Calculated properties

Formula, Space group, Case, Method, Remark, γ_surf [J/m^2]
ScZn2Ga2, I4/mmm, "(100) surface, 3.9 Å film", HISS, doubtful: it includes the strain energy of another functional's geometry, 1.22
Sc2Co2Si, Immm, "(100) surface, 7.5 Å film", PBEsol, -, 2.01
PtAu3, R-3m, "(11-20) surface, 8.5 Å film", EAM (force field), -, 0.73
Co2Pd2Ni3 intermetallic, No. 44, "(100) facet, 3.9 Å thick film", SevenNet-0 (machine-learned potential), -, 2.04
CuCd2P2O8, No. 2, "(001) facet, 6.5 Å thick film", r2SCAN, -, 0.43
Ni2CuAl intermetallic, No. 47, "(110) facet, 6.2 Å thick film", optPBE-vdW, -, 1.66
SrMg2Ag intermetallic, No. 63, "(001) facet, 16.9 Å thick film", HSE06, doubtful: it includes the strain energy of another functional's geometry, 0.74
CsTl2NbTe4 (cesium thallium niobium telluride), No. 121, "(001) facet, 18.0 Å thick film", HSE06, -, 0.08
Pd2NiF8 (palladium nickel fluoride), No. 12, "(100) facet, 4.5 Å thick film", WC, not the ground state; doubtful: it includes the strain energy of another functional's geometry, 0.77
Sn2HgBi2 intermetallic, No. 2, "(001) facet, 23.0 Å thick film", LDA, -, 0.61
Ir8Pt intermetallic, No. 139, "(101) facet, 13.9 Å thick film", MS-B86bl, doubtful: it includes the strain energy of another functional's geometry, 3.12
InMnGaF6 (indium manganese gallium fluoride), No. 149, "(11-20) facet, 5.4 Å thick film", HSE06, -, 0.20